Within r2SCAN+rVV10, the reaction Zn(C2H5)2(g) + NH2* → NH(ZnC2H5)* + C2H6(g) (exchange with a surface group; the two bonds swap partners) at a surface Ga atom on otherwise uncovered (10-10) surface of GaN (H adsorbed on a neighbouring N atom, 1.32 nm² slab cell) (remark: the saddle covers only a later part of the step) is found to have a Zn-N distance at the transition state (a bond that the reaction forms) of 1.92 Å, a C-H distance at the transition state (a bond that the reaction forms) of 1.31 Å, a Zn-C distance at the transition state (a bond that the reaction breaks) of 3.67 Å, a N-H distance at the transition state (a bond that the reaction breaks) of 1.51 Å and a lower bound on the transition state's imaginary frequency of 1086 cm-1.